First-principles data

SrIr2As2 (space group I4/mmm) / r²SCAN / mass density: 10.22 g/cm^3 / average nearest-neighbor distance ⟨dNN⟩: 2.635 Å / length of lattice vector a: 4.059 Å / unit-cell parameter c: 12.27 Å / average of the 4 shortest interatomic distances from the Ir site: 2.464 Å
PbZn3Te2Se2 (space group Cmm2) / HSE / mass density: 5.915 g/cm^3 / average nearest-neighbor distance ⟨dNN⟩: 2.584 Å / length of lattice vector a: 8.356 Å / unit-cell edge length b: 9.625 Å / unit-cell parameter c: 5.699 Å / average bond length from Te to its 3 closest atoms: 2.729 Å
In2Au3Sb5 (space group R3m) / r²SCAN / mass density: 7.582 g/cm^3 / average nearest-neighbor distance ⟨dNN⟩: 2.703 Å / length of lattice vector a: 4.478 Å / unit-cell parameter c: 54.09 Å / average of the 4 shortest interatomic distances from the Au site: 2.681 Å
VNb2CN2 (space group I4/mmm) / r²SCAN / mass density: 7.358 g/cm^3 / average nearest-neighbor distance ⟨dNN⟩: 2.096 Å / length of lattice vector a: 3.058 Å / unit-cell parameter c: 13.36 Å / average of the 6 shortest interatomic distances from the V site: 2.183 Å
ScCuNiSn (space group F-43m) / r²SCAN / mass density: 7.662 g/cm^3 / average nearest-neighbor distance ⟨dNN⟩: 2.720 Å / length of lattice vector a: 6.281 Å / average of the 8 shortest interatomic distances from the Cu site: 2.720 Å
spinel ZnGa2O4 (space group Fd-3m), +3% uniaxial strain parallel to [110] / HSE / mass density: 6.092 g/cm^3 / average nearest-neighbor distance ⟨dNN⟩: 1.974 Å / shortest Ga–neighbor distance in the first coordination shell: 1.971 Å / maximum distance from Ga to its first-shell neighbors: 2.014 Å / average transverse strain: -0.872 % [observed: unstrained ZnGa2O4 (spinel, Fd-3m): density = 6.17 g/cm³ (single crystal)]
ScAlPAs (space group R3m) / r²SCAN / mass density: 3.023 g/cm^3 / average nearest-neighbor distance ⟨dNN⟩: 2.471 Å / length of lattice vector a: 4.076 Å / unit-cell parameter c: 40.74 Å / average of the 4 shortest interatomic distances from the Sc site: 2.557 Å
PF3 (space group Ama2) / r2SCAN+D3(BJ) / mass density: 2.119 g/cm^3 / average nearest-neighbor distance ⟨dNN⟩: 1.580 Å / shortest P–neighbor distance in the first coordination shell: 1.580 Å / maximum distance from P to its first-shell neighbors: 1.583 Å